Calculated properties

| crystal | case | functional | remark | result |
|---|---|---|---|---|
| free pair of neutral oxygen and gold atoms | collision: head-on, energy: CM frame, electronic state: lowest found | scalar-relativistic MP2 | not checked against measurements | distance of closest approach (at 1 eV) 1.495 Å; distance of closest approach (at 3 eV) 1.425 Å; distance of closest approach (at 10 eV) 1.294 Å; distance of closest approach (at 30 eV) 1.127 Å; distance of closest approach (at 100 eV) 0.904 Å; distance of closest approach (at 300 eV) 0.697 Å |
| Sr-doped tetragonal (P42/nmc) ZrO2 with Sr on 9.38% of cation sites and compensating vacancies on 4.69% of O sites | stress-free, Zr29Sr3O61 SQS supercell, one configuration | r2SCAN+rVV10 | the tetragonal cell is distorted, and is tetragonal only on average; nearer to cubic than to tetragonal | effective coordination number of Sr 7.0; mean bond length of Sr 2.478 Å; effective coordination number of Zr 6.7; mean bond length of Zr 2.151 Å; effective coordination number of O 3.4; mean bond length of O 2.162 Å |
| gas-phase dissociative electron attachment e⁻ + CuCl(CNMe) → CuCl⁻ + CNMe | CNMe: methyl isocyanide | B2GP-PLYP-D3(BJ)//ωB97X-D3(BJ) | not checked against measurements | thermochemical threshold energy at 0 K 1.10 eV |
| one Sn atom on free-standing monolayer 1H-WSe2 with two neighbouring Se vacancies in the upper face | where it lands from below | r2SCAN+rVV10 | this method missed its lab check | height above the sheet's mid-plane -3.37 Å |